Simulation summary

Nb7Ge2C6 in #166
functional: r²SCAN
ρ: 7.57 g/cm³
formation energy ΔEcp relative to the most competing phases: 55 meV per atom
cohesive energy: 7.11 eV per atom
density of states at the Fermi level: 0.35 per eV per atom

SnGe2Si in I-42d
functional: r²SCAN
ρ: 4.92 g/cm³
formation energy ΔEcp relative to the most competing phases: 38 meV per atom
cohesive energy: 3.87 eV per atom